Calculations on the recoil ejection of Cl from the surface of initially bare Mo(100), then modified (added Cl: 2.5 per nm²) (kick along the outward normal to the Cl atom, which has 2 Cl-Mo bonds to the surface and is outermost, 0.79 nm² cell at 0 K, one trajectory after a recoil of 4.989 eV) with r2SCAN molecular dynamics (remark: the fragment may still share charge with the slab where its flight was stopped) yield a magnetic moment within the Cl's atomic spheres (at 10.13 fs) of 0.00 μB, a magnetic moment within the Cl's atomic spheres (at 22.11 fs) of 0.00 μB, a magnetic moment within the Cl's atomic spheres (at 36.32 fs) of 0.00 μB, a magnetic moment within the Cl's atomic spheres (at 50.33 fs) of 0.00 μB and a magnetic moment within the Cl's atomic spheres (at 70.07 fs) of 0.00 μB.